DFT results

Within DFT (PBEsol), Cr3Ni12Zn (space group P4/mmm) is found to have a heat of formation of -0.05 eV/atom.
Within r2SCAN meta-GGA, Ca2PdO3 (space group Immm) is found to have a theoretical energy gap of 0.49 eV.
The point defect Co_Si in 4H-SiC (space group P63mc) was studied in r²SCAN, against HSE06's band edges, where its donor ionisation energy (EC − ED) equals 1.82 eV, its acceptor charge transition level referenced to the VBM equals 1.73 eV and its ionization energy of the deepest defect level, measured from the nearer band edge equals 1.42 eV.
NbP (space group Fm-3m) (spin polarisation off) was studied in r2SCAN meta-GGA, where its theoretical density equals 6.33 g/cc, its cohesion energy equals 5.61 eV/atom and its Fermi-level density of states equals 0.697 per eV per atom. As measured, NbP (α) has a density of 6.4 g/cm³ (X-ray).